Calculated properties

Calculations on the reaction Hf(NMe2)4 → C8H23HfN4* + H* (by C-H scission; Hf(NMe2)4 = tetrakis(dimethylamido)hafnium) at a full inhibitor layer of methanesulfonic acid (bound by MeSO3H → CH3SO3* + ½ H2; 6.1 per nm²), less one molecule per cell, on clean (110) facet of W (1.48 nm² cell, gas at 10 Pa) with transition-state theory on r2SCAN+rVV10 (remark: not checked against measurements; a lower path may exist; an unconfirmed saddle; its electronic state is in doubt; the inhibitors move aside, over an unknown barrier; with estimated vibrations) yield an activation energy for reaction out of the adsorbed state from the Arrhenius equation at 250 °C of 1.48 eV, a log10 of the attempt frequency for reaction from the adsorbed state in s⁻¹ at 250 °C of 8.5 and a log10 of the rate constant from the adsorbed state in s⁻¹ at 250 °C of -5.8.
Calculations on the reaction Mo(C6H6)2 → C12H11Mo* + H* (by C-H scission) at a full inhibitor layer of acetylacetone (enol) (bound by Hacac → C5H7O2* + ½ H2; 3.3 per nm²), less one molecule per cell, on clean (110) facet of Mo (1.54 nm² cell, gas at 10 Pa) with transition-state theory on rev-vdW-DF2//r2SCAN+rVV10 (remark: not checked against measurements; a spectator ligand has slipped on or left its metal; a structure isn't fully relaxed; from a constrained structure, not a true saddle; with estimated vibrations) yield an activation energy for reaction out of the adsorbed state from the Arrhenius equation at 250 °C of 2.17 eV, a log10 of the rate constant from the adsorbed state in s⁻¹ at 250 °C of -9.2, a decadic logarithm of the reverse reaction rate constant, k in s⁻¹, at 250 °C of -0.8 and a log10 of the reaction probability per surface collision at 250 °C of -20.1.
Calculations on the reaction Mo(CO)5* + H2 → Mo(CO)5(H2) (which leaves the surface) on a-SiO2 (4.1 OH nm⁻²) with adsorbed Mo(CO)5 formed from Mo(CO)6 by release of CO (1.45 nm² cell, gas at 10 Pa) with transition-state theory on rev-vdW-DF2//r2SCAN+rVV10 (remark: not checked against measurements; one patch of a glass that a learned potential made; the slab has a lower form) yield an activation energy for reaction out of the adsorbed state from the Arrhenius equation at 250 °C of 0.45 eV, a log10 of the rate constant from the adsorbed state in s⁻¹ at 250 °C of 6.4, a decadic logarithm of the reverse reaction rate constant, k in s⁻¹, at 250 °C of 10.4, an Arrhenius desorption energy E_des of the gaseous product, T = 250 °C of 0.60 eV, a decadic logarithm of the rate constant for release of the gaseous product from the surface in s⁻¹ at 250 °C of 12.2 and a log10 of the reaction probability per surface collision at 250 °C of -4.6.
Calculations on the reaction BuPO3H2 → O2P(OH)Bu* + H* (by O-H scission; BuPO3H2 = butylphosphonic acid) on bare Co(0001) (1.47 nm² cell, gas at 10 Pa) with transition-state theory on rev-vdW-DF2//r2SCAN+rVV10 (remark: this method missed its lab check on sticking probabilities) yield an activation energy for reaction out of the adsorbed state from the Arrhenius equation at 250 °C of 0.19 eV, a log10 of the rate constant from the adsorbed state in s⁻¹ at 250 °C of 11.4, a decadic logarithm of the reverse reaction rate constant, k in s⁻¹, at 250 °C of 4.1 and a log10 of the reaction probability per surface collision at 250 °C of 0.0.
Calculations on the reaction PH2(tBu) → PH(tBu)* + H* (PH2(tBu) = (tert-butyl)phosphine) on bare Si(100) slab with buckled Si–Si dimers in p(2×2) periodicity (1.18 nm² cell, gas at 10 Pa) with transition-state theory on HSE06-D3(BJ)//r2SCAN+rVV10 (remark: r2SCAN+rVV10 missed its lab check on sticking probabilities; a lower path may exist) yield an activation energy for reaction out of the adsorbed state from the Arrhenius equation at 250 °C of 0.56 eV, a log10 of the rate constant from the adsorbed state in s⁻¹ at 250 °C of 7.4, a decadic logarithm of the reverse reaction rate constant, k in s⁻¹, at 250 °C of 3.3 and a log10 of the one-way (forward) rate per site in s⁻¹ at 250 °C, with no reverse reaction of 4.4.
Calculations on the reaction O-H* + AsH3 → O-AsH2* + H2 on non-crystalline Al2O3 with 7.2 surface OH groups per square nanometer (1.11 nm² cell, gas at 10 Pa) with transition-state theory on ωB97M-V//r2SCAN+rVV10 (remark: r2SCAN+rVV10 missed its lab check on sticking probabilities; a lower path may exist; one patch of a glass that a learned potential made; the slab has a lower form) yield an activation energy for reaction out of the adsorbed state from the Arrhenius equation at 250 °C of 2.07 eV, a log10 of the rate constant from the adsorbed state in s⁻¹ at 250 °C of -8.8 and a log10 of the reaction probability per surface collision at 250 °C of -21.0.
Calculations on the reaction Hf(NEtMe)4 → C12H31HfN4* + H* (by C-H scission; Hf(NEtMe)4 = tetrakis(ethylmethylamido)hafnium) at a full inhibitor layer of trimethoxy(propyl)silane (bound by Si(nPr)(OMe)3 → SiC6H15O3* + ½ H2; 1.9 per nm²), less one molecule per cell, on clean (0001) facet of Ru (1.57 nm² cell, gas at 10 Pa) with transition-state theory on r2SCAN+rVV10 (remark: not checked against measurements; with estimated vibrations) yield an activation energy for reaction out of the adsorbed state from the Arrhenius equation at 250 °C of 0.89 eV, a log10 of the attempt frequency for reaction from the adsorbed state in s⁻¹ at 250 °C of 13.1, a log10 of the rate constant from the adsorbed state in s⁻¹ at 250 °C of 4.5, a decadic logarithm of the reverse reaction rate constant, k in s⁻¹, at 250 °C of 5.0 and a log10 of the reaction probability per surface collision at 250 °C of 0.0.
With transition-state theory on optB88-vdW//r2SCAN+rVV10, we obtain for the reaction N-H* + HfCp(NMe2)3 → N-Hf(C5H5)(NMe2)2* + HNMe2 (HfCp(NMe2)3 = (cyclopentadienyl)tris(dimethylamido)hafnium) at a full inhibitor layer of hexafluoroacetylacetone (enol) (bound by Hhfac + NH2* → C5HO2F6* + NH3; 1.7 per nm²), less one molecule per cell, on a-Si3N4 with 4.3 NH2/nm² and 4.3 NH/nm² (1.16 nm² cell, gas at 10 Pa) (remark: not checked against measurements; its edge-sharing tetrahedra may be unusually reactive; one patch of a glass that a learned potential made; the slab has a lower form; with estimated vibrations) an activation energy for reaction out of the adsorbed state from the Arrhenius equation at 250 °C of 0.65 eV, a log10 of the rate constant from the adsorbed state in s⁻¹ at 250 °C of 4.8, a decadic logarithm of the reverse reaction rate constant, k in s⁻¹, at 250 °C of 9.4 and a log10 of the reaction probability per surface collision at 250 °C of -1.9.
Calculations on the reaction Hf(NMe2)4 → C8H23HfN4* + H* (by C-H scission; Hf(NMe2)4 = tetrakis(dimethylamido)hafnium) at a full inhibitor layer of 1,2,4-triazole (bound by triazole → C2H2N3* + ½ H2; 5.4 per nm²) on clean (111) facet of Cu (1.48 nm² cell, gas at 10 Pa) with transition-state theory on r2SCAN+rVV10 (remark: not checked against measurements; the inhibitors move aside, over an unknown barrier; with estimated vibrations) yield an activation energy for reaction out of the adsorbed state from the Arrhenius equation at 250 °C of 1.29 eV, a log10 of the attempt frequency for reaction from the adsorbed state in s⁻¹ at 250 °C of 13.1, a log10 of the rate constant from the adsorbed state in s⁻¹ at 250 °C of 0.6, a decadic logarithm of the reverse reaction rate constant, k in s⁻¹, at 250 °C of -0.8 and a log10 of the reaction probability per surface collision at 250 °C of -4.0.
Calculations on the reaction O-H* + Hf(NMe2)4 → O-Hf(NMe2)3* + HNMe2 (Hf(NMe2)4 = tetrakis(dimethylamido)hafnium) at a full inhibitor layer of 3-hexyne (bound by hexyne + H* → C6H11*; 2.7 per nm²) on non-crystalline TiO2 with 4.1 surface OH groups per square nanometer (1.46 nm² cell, gas at 10 Pa) with transition-state theory on HSE06-D3(BJ)//r2SCAN+rVV10 (remark: not checked against measurements; an unconfirmed saddle; one patch of a glass that a learned potential made; with estimated vibrations) yield an activation energy for reaction out of the adsorbed state from the Arrhenius equation at 250 °C of 1.01 eV, a log10 of the rate constant from the adsorbed state in s⁻¹ at 250 °C of -1.1 and a log10 of the reaction probability per surface collision at 250 °C of -14.7.
With transition-state theory on r2SCAN+rVV10, we obtain for the reaction O-H* + Ru(tmm)(CO)3 → O-Ru(CO)3(tmm·H)* (Ru(tmm)(CO)3 = tricarbonyl(trimethylenemethane)ruthenium) at a full inhibitor layer of butanal (bound by butanal + H* → C4H9O*; 3.0 per nm²), less one molecule per cell, on hydroxylated monoclinic ZrO2(-111), with 4.5 bridging OH per nm² (1.33 nm² cell, gas at 10 Pa) (remark: not checked against measurements; from a constrained structure, not a true saddle; the true top may be higher; with estimated vibrations) an activation energy for reaction out of the adsorbed state from the Arrhenius equation at 250 °C of 1.16 eV, a log10 of the attempt frequency for reaction from the adsorbed state in s⁻¹ at 250 °C of 14.0, a log10 of the rate constant from the adsorbed state in s⁻¹ at 250 °C of 2.8, a decadic logarithm of the reverse reaction rate constant, k in s⁻¹, at 250 °C of 6.1 and a log10 of the one-way (forward) rate per site in s⁻¹ at 250 °C, with no reverse reaction of -2.4.
With transition-state theory on r2SCAN+rVV10, we obtain for the reaction Mo(MeCp)(CO)2(NO) → O* + C8H7MoNO2* (Mo(MeCp)(CO)2(NO) = dicarbonyl(methylcyclopentadienyl)(nitrosyl)molybdenum) at a full inhibitor layer of acetic acid (bound by AcOH → C2H3O2* + ½ H2; 5.6 per nm²), less one molecule per cell, on bare TiN(100) (1.78 nm² cell, gas at 10 Pa) (remark: not checked against measurements; its electronic state is in doubt; with estimated vibrations) an activation energy for reaction out of the adsorbed state from the Arrhenius equation at 250 °C of 0.46 eV, a log10 of the attempt frequency for reaction from the adsorbed state in s⁻¹ at 250 °C of 13.1, a log10 of the rate constant from the adsorbed state in s⁻¹ at 250 °C of 8.7 and a decadic logarithm of the reverse reaction rate constant, k in s⁻¹, at 250 °C of -4.3.
Calculations on the reaction Ru(EtCp)2 → C14H17Ru* + H* (by C-H scission, and then H2O leaves to the gas; Ru(EtCp)2 = bis(ethylcyclopentadienyl)ruthenium) at a full inhibitor layer of aniline (bound by aniline + OH* → C6H6N* + H2O; 3.6 per nm²), less one molecule per cell, on wz-CoO(0001) with 5.7 bridging OH nm⁻², as a model of the native oxide on cobalt (1.40 nm² cell, gas at 10 Pa) with transition-state theory on optB88-vdW//r2SCAN+rVV10 (remark: not checked against measurements; an unconfirmed saddle; the reference layer relaxed to a lower form; this method nearly closes the oxide's gap; with estimated vibrations) yield an activation energy for reaction out of the adsorbed state from the Arrhenius equation at 250 °C of 1.93 eV, a log10 of the rate constant from the adsorbed state in s⁻¹ at 250 °C of -6.1 and a log10 of the reaction probability per surface collision at 250 °C of -15.1.
Calculations on the reaction O-H* + Hf(NMe2)4 → O-Hf(NMe2)3* + HNMe2 (Hf(NMe2)4 = tetrakis(dimethylamido)hafnium) at a full inhibitor layer of methanesulfonic acid (bound by MeSO3H + OH* → CH3SO3* + H2O; 4.2 per nm²), less one molecule per cell, on non-crystalline HfO2 with 6.7 surface OH groups per square nanometer (1.19 nm² cell, gas at 10 Pa) with transition-state theory on rev-vdW-DF2//r2SCAN+rVV10 (remark: not checked against measurements; an unconfirmed saddle; one patch of a glass that a learned potential made; the reference layer relaxed to a lower form; with estimated vibrations) yield an activation energy for reaction out of the adsorbed state from the Arrhenius equation at 250 °C of 0.52 eV, a log10 of the rate constant from the adsorbed state in s⁻¹ at 250 °C of 2.9 and a log10 of the reaction probability per surface collision at 250 °C of -10.6.
Calculations on the reaction Ge-H* + SiH4 → Ge-SiH3* + H2 on 2×1-reconstructed Ge(100) with both atoms of each dimer terminated by one H apiece (1.28 nm² cell, gas at 10 Pa) with transition-state theory on optB88-vdW//r2SCAN+rVV10 (remark: r2SCAN+rVV10 missed its lab check on sticking probabilities; other bonds change too) yield an activation energy for reaction out of the adsorbed state from the Arrhenius equation at 250 °C of 1.54 eV, a log10 of the rate constant from the adsorbed state in s⁻¹ at 250 °C of -3.1, a decadic logarithm of the reverse reaction rate constant, k in s⁻¹, at 250 °C of -7.6 and a log10 of the reaction probability per surface collision at 250 °C of -15.4.
Calculations on the reaction MoCl5 → MoCl4* + Cl* on clean (111) facet of Rh (0.99 nm² cell, gas at 10 Pa) with transition-state theory on optB88-vdW//r2SCAN+rVV10 (remark: r2SCAN+rVV10 missed its lab check on sticking probabilities; its electronic state is in doubt; r2SCAN+rVV10's magnetism here may be an artefact) yield an activation energy for reaction out of the adsorbed state from the Arrhenius equation at 250 °C of 0.15 eV, a log10 of the rate constant from the adsorbed state in s⁻¹ at 250 °C of 11.3, a decadic logarithm of the reverse reaction rate constant, k in s⁻¹, at 250 °C of 8.7 and a log10 of the one-way (forward) rate per site in s⁻¹ at 250 °C, with no reverse reaction of 4.1.
Calculations on the reaction O-H* + HfCp2Me2 → O-Hf(C5H5)2Me* + CH4 (HfCp2Me2 = bis(cyclopentadienyl)dimethylhafnium) on Cu2O(100) with 5.6 bridging OH per nm² (a model of copper's native oxide) (1.43 nm² cell, gas at 10 Pa) with transition-state theory on rev-vdW-DF2//r2SCAN+rVV10 (remark: this method missed its lab check on sticking probabilities) yield an activation energy for reaction out of the adsorbed state from the Arrhenius equation at 250 °C of 0.40 eV, a log10 of the rate constant from the adsorbed state in s⁻¹ at 250 °C of 7.2, a decadic logarithm of the reverse reaction rate constant, k in s⁻¹, at 250 °C of -8.9 and a log10 of the reaction probability per surface collision at 250 °C of -4.0.
With transition-state theory on r2SCAN+rVV10, we obtain for the reaction O-H* + MoO2Cl2 → O-MoO2Cl* + HCl at a full inhibitor layer of (dimethylamino)trimethylsilane (bound by SiMe3(NMe2) + H* → SiC3H9* + C2H7N; 3.9 per nm²) on non-crystalline Ta2O5 with 4.7 surface OH groups per square nanometer (1.27 nm² cell, gas at 10 Pa) (remark: not checked against measurements; from a constrained structure, not a true saddle; one patch of a glass that a learned potential made; the constraint may raise the top; the slab has a lower form; the true top may be higher; with estimated vibrations) an activation energy for reaction out of the adsorbed state from the Arrhenius equation at 400 °C of 2.33 eV, a log10 of the attempt frequency for reaction from the adsorbed state in s⁻¹ at 400 °C of 10.8, a log10 of the rate constant from the adsorbed state in s⁻¹ at 400 °C of -6.6 and a log10 of the reaction probability per surface collision at 400 °C of -21.1.
Calculations on the reaction O-H* + HfCl4 → O-HfCl3* + HCl at a full inhibitor layer of (dimethylamino)trimethylsilane (bound by SiMe3(NMe2) + H* → SiC3H9* + C2H7N; 2.7 per nm²), less one molecule per cell, on amorphous WO3 with 4.1 OH per nm² (a model of tungsten's native oxide) (1.46 nm² cell, gas at 10 Pa) with transition-state theory on optB88-vdW//r2SCAN+rVV10 (remark: not checked against measurements; from a constrained structure, not a true saddle; one patch of a glass that a learned potential made; with estimated vibrations) yield an activation energy for reaction out of the adsorbed state from the Arrhenius equation at 250 °C of 1.63 eV, a log10 of the rate constant from the adsorbed state in s⁻¹ at 250 °C of -2.8 and a log10 of the reaction probability per surface collision at 250 °C of -9.4.